First-principles data

Calculations on Mg3PtZn2 (P4/mmm) with DFT (PBEsol) yield a volume per atom of 17 Å^3/atom.